MS2 run on LiCo3C in Pm-3m, no spin finished: N(E) within ~0.2 eV of E_F = 0.830 states/eV per atom, E − E(FM start) = 192.8 meV per Co atom
PET-OMat-S (machine-learned potential) run on Co3NiSi8 in Cmmm, orthorhombic, uniaxial strain ∥ [100]: +1% finished: atomic volume = 12.9 Å³/atom
DFT-PBEsol run on Ni10Zn3Si3 in Amm2, orthorhombic, +1.5% (010) biaxial strain, out-of-plane dimension fixed finished: mean NN distance = 2.365 Å, minimum first-shell coordination distance d_min of Ni = 2.295 Å, first-shell Ni bond distance (max.) = 2.750 Å
r2SCAN+rVV10 run on SnSi5C3Ge3 in P3m1, trigonal, uniaxial strain ∥ [0001]: +1% finished: N(E) within ~0.4 eV of E_F = 0.115 states/eV per atom
WC run on ordered Si0.5Ge0.5 in I-4m2, tetragonal, at the lattice parameters of SiSn finished: N(E) within ~0.2 eV of E_F = 0.463 states/eV per atom
HSE06@PBE run on ordered In0.5Al0.5BN2 in Pm, monoclinic finished: computed electronic band gap = 2.17 eV
GW (G0W0 from PBE) run on PbFCl-type SrFI finished: computed electronic band gap = 6.56 eV
DFT-r2SCAN run on NbWMoSi6 in Fmm2, +2.4% biaxial strain in the (001) plane finished: N(E) within ~0.2 eV of E_F = 0.285 states/eV per atom, direction-averaged in-plane stress σ_ip (positive for tension) = 11.49 GPa
AM05 run on HfTiV2Se8 in Cmm2 finished: heat of formation = -0.82 eV per atom
DFT-r2SCAN run on Pt2Pd3RuSi3 in Pm, monoclinic, uniaxial strain ∥ [100]: -2.25%, transverse dimensions constant (remark: doubtful) finished: energy difference ΔE with respect to the unstrained lattice = 6.774 meV per atom
r2SCAN+rVV10 run on pyrite-type PdS2 finished: N(E) within ~0.4 eV of E_F = 0.540 states/eV per atom, c11 = 98.73 GPa, c12 = 114.5 GPa, c44 = 36.06 GPa
DFT-HSE06 run on In5P3Bi2 in I-4m2 finished: computed electronic band gap = 0.00 eV
PET-OMat-S (machine-learned potential) run on CrTiVN3 in P3m1 finished: atomic volume = 9.0 Å³/atom
TASK run on antiperovskite Na3OCl, (111) in-plane biaxial strain of -1% finished: hole eff. mass (directional harmonic avg.) = 3.094 m_0
PBE+U run on Ag6Ni6MnO14 in R-3, rhombohedral finished: lattice constant a = 7.936 Å, unit cell dimension c = 16.70 Å
r2SCAN+D3(BJ) run on ordered CdI1.5Cl0.5 in R-3m, rhombohedral, (0001) in-plane biaxial strain of +1.6% finished: m_e* = 0.46 m_0
DFT (LDA) run on CdI2-type TiTe2 finished: N(E) within ~0.2 eV of E_F = 0.490 states/eV per atom, Fermi-surface average of v_F = 4.531 10⁵ m/s
PBE+D3(BJ) run on ordered MoS0.25Se1.75 in P3m1, trigonal, -1.5% (0001) biaxial strain, out-of-plane dimension fixed finished: hole eff. mass (directional harmonic avg.) = 1.235 m_0, energy difference ΔE with respect to the unstrained lattice = 6.906 meV per atom, direction-averaged in-plane stress σ_ip (positive for tension) = -3.731 GPa
DFT-PBEsol run on Zr4Al3 in P6/mmm finished: computed electronic band gap = 0.00 eV [experiment: band gap 0 eV (metallic, no gap)]
revPBE run on ordered GeS0.5Se0.5, free-standing 2D crystal (remark: doubtful: it relaxed to a cell whose proportions differ from the given one's by over 8%) finished: electron affinity χ = 3.28 eV
LAK run on Pt2Ge in P6_3/mmc, hexagonal finished: N(E) within ~0.2 eV of E_F = 0.470 states/eV per atom
WC run on ScZn2 in P6/mmm, hexagonal, at a pressure of 3 GPa finished: N(E) within ~0.2 eV of E_F = 0.708 states/eV per atom, Fermi-surface average of v_F = 4.647 10⁵ m/s
optB88-vdW run on ordered Cd0.8Zn0.2Te in Imm2, orthorhombic, -4.5% (001) biaxial strain, out-of-plane dimension fixed finished: m_e* = 0.07 m_0
DFT-PBEsol run on beta-Ga2O3 finished: relative energy vs. the R-3c polymorph = -8.70 meV per atom
PET-OMat-S (machine-learned potential) run on Sn2Ge3 in R-3m, +0.8% biaxial strain in the (0001) plane finished: energy difference ΔE with respect to the unstrained lattice = 1.309 meV per atom, direction-averaged in-plane stress σ_ip (positive for tension) = 0.882 GPa
DFT-PBE run on Co2Ir2NiCu3 in P1, triclinic, (001) in-plane biaxial strain of +0.8% finished: lattice constant a = 4.540 Å, lattice constant b = 5.250 Å, unit cell dimension c = 8.546 Å, volumetric mass density = 12.45 g/cm³, mean NN distance = 2.511 Å, minimum first-shell coordination distance d_min of Co = 2.445 Å
MACE-MPA-0 (machine-learned potential) run on ordered Ti0.5Zr0.5Ge in Cmmm, orthorhombic, at a pressure of 5 GPa finished: atomic volume = 17.0 Å³/atom
DFT-PBEsol run on ordered Cd0.5Zn0.5Se in P3m1, trigonal finished: hole eff. mass (directional harmonic avg.) = 0.194 m_0
DFT-PBE run on ordered AlP0.5As0.5 in R3m, rhombohedral, uniaxial strain ∥ [0001]: -1.5% finished: energy difference ΔE with respect to the unstrained lattice = 2.114 meV per atom, σ (uniaxial, tension positive) = -2.018 GPa
DFT-PBEsol run on cubic YSn3 finished: Fermi-surface average of v_F = 7.239 10⁵ m/s, polycrystalline shear modulus in the Voigt-Reuss-Hill approximation = 21.62 GPa, Young's modulus E in the Hill approximation = 58.46 GPa, c11 = 81.19 GPa, c12 = 58.35 GPa, c44 = 33.09 GPa
DFT-r2SCAN run on BeTeO4 in I-4, tetragonal, strained +5.4% in shear between [100] and [001] finished: energy difference ΔE with respect to the unstrained lattice = 2.656 meV per atom, tangential stress = 1.077 GPa
PBE+D3 run on S in P3_121, trigonal, +2.25% (0001) biaxial strain, out-of-plane dimension fixed finished: energy difference ΔE with respect to the unstrained lattice = 1.691 meV per atom, direction-averaged in-plane stress σ_ip (positive for tension) = 0.337 GPa